Calculated properties

Q: What does RPBE-D3(0) on r²SCAN+rVV10 geometries give for one H2 molecule on free-standing graphene with a divacancy (remark: r2SCAN+rVV10 missed its lab check on the few such cases measured; bonds of the sheet break open; one such state, which may not be the lowest)?
A: The energy relative to the free gas (dissociated and chemisorbed) is -2.00 eV.